Calculated properties

Calculations on rubidium silver carbide (RbAgC$_2$) (space group P4$_2$/mmc, No. 131) with GGA-PBEsol yield a formation energy of 0.45 eV per atom.

Calculations on CoInSn (space group P4/nbm) (2 + 2 superlattice) with GGA-PBEsol yield a formation energy of -0.08 eV per atom.

Calculations on CrB-type YGe with HSE yield a formation energy of -1.00 eV per atom.

Calculations on the Fe-Co-Al compound Fe$_2$CoAl$_4$ (space group I4/mmm, No. 139) with r²SCAN yield a formation energy of -0.21 eV per atom.

With PET-MAD-S 1.6 (machine-learned potential), we obtain for PtSn4-type IrSn$_4$ a formation energy of -0.15 eV per atom.

Calculations on barium copper arsenide (BaCuAs) (space group Cmcm, No. 63) with LDA (remark: doubtful: it includes the strain energy of another functional's geometry) yield a formation energy of -0.66 eV per atom.

With WC, we obtain for Na$_2$Sr$_2$ZnHgBi$_2$ (space group P$\bar{4}$m2, No. 115) (m/n superlattice, m = 1, n = 1) a formation energy of -0.52 eV per atom.

With MS1, we obtain for yttrium bismuth oxide (YBiO$_3$) (space group P3m1, No. 156) (m/n superlattice, m = 1, n = 1) a formation energy of -2.38 eV per atom.

With GGA-PBEsol, we obtain for the Ag-Cd-In-Ga compound Ag$_2$Cd$_2$InGa (space group Pm, No. 6) a formation energy of 0.00 eV per atom.

With HSE, we obtain for cubic Laves phase NbCo$_2$ (remark: doubtful: it includes the strain energy of another functional's geometry) a formation energy of 0.39 eV per atom. In the lab, it shows a formation enthalpy of -0.198 eV/atom (298 K).

Calculations on TaNb2In (space group P2/m) (1 + 1 superlattice) with GGA-PBEsol yield a formation energy of 0.22 eV per atom.

Calculations on hafnium zirconium aluminum nitride (HfZr$_2$AlN) (space group Cmcm, No. 63) with PET-OMat-S (machine-learned potential) yield a formation energy of -1.00 eV per atom.

With r²SCAN, we obtain for Fe3Co2Ir2Cu (space group P4mm) (1 + 1 superlattice) (remark: doubtful: it includes the strain energy of another functional's geometry) a formation energy of -0.09 eV per atom.

With PET-MAD-S 1.6 (machine-learned potential), we obtain for the W-Ag-Cu-Al compound W$_2$Ag$_2$CuAl$_3$ (space group P4mm, No. 99) a formation energy of 0.26 eV per atom.

Calculations on the Nb-Pd compound NbPd$_4$ (space group I4/m, No. 87) with BEEF-vdW yield a formation energy of -0.33 eV per atom.

Calculations on YZrCoNiAl (space group Pmm2, No. 25) (m/n superlattice, m = 1, n = 1) with HSE (remark: doubtful: it includes the strain energy of another functional's geometry) yield a formation energy of -0.34 eV per atom.